Simulation summary

Task: estimate the r2SCAN+DMFT at 600 K with a U on the anions, paramagnetic, at long wavelengths result for LiAlCr2V2O8 (space group Imm2) (double counting: following, kelvin: 600, wavelength: 633).
Answer: zero-frequency electronic refractive index n(0) within DMFT 1.91

Task: estimate the r2SCAN+DMFT at 600 K with no U on the anions, paramagnetic, at long wavelengths result for t-LiMnO2 (double counting: following, kelvin: 600, wavelength: 633).
Answer: zero-frequency electronic refractive index n(0) within DMFT 2.08